First-principles data

Within ωB97M-V//ωB97X-D3(BJ), gaseous SiF(NH3) (name: amminefluorosilicon) is found to have a contribution of silicon 3p atomic orbitals to the molecular orbital holding the excess electron in the dissociated anion of 93 %, a contribution of fluorine 2p atomic orbitals to the molecular orbital holding the excess electron in the dissociated anion of 5 % and a root-mean-square radius of the orbital occupied by the excess electron in the dissociated anion of 2.0 Å.